DFT results

DFT-r2SCAN gives the chalcopyrite magnesium silicon arsenide (1 1 0) surface a VBM depth below vacuum of 5.46 eV.
DFT-r2SCAN predicts that the ZrSnTe₃ (1 1 1) surface in Fddd, orthorhombic has a VBM depth below vacuum of 5.13 eV.
DFT-r2SCAN gives the (010) surface of TlBaLaSc2Se2S4 in Cc a VBM depth below vacuum of 4.71 eV.
r²SCAN+D4 predicts that the Li₄Ag₂Te₃ (0001) surface in P-3m1, trigonal has a VBM depth below vacuum of 3.55 eV.